First-principles data

Compound	Symmetry	Case	measured	Method	Theoretical smallest direct gap [eV]
Ga3Al5Sb7As	R3m	-	-	HSE06 hybrid DFT	0.808
rhombohedral zinc sulfide	R3m	on the lattice of ZnSe	unstrained ZnS (sphalerite, F-43m): band gap = 3.6 eV	M05	3.424
hexagonal NbLiTe₂	P6₃/mmc	-	-	MN12-SX	1.274
orthorhombic SnBa₂OS₃	Immm	-	-	rSCAN	1.026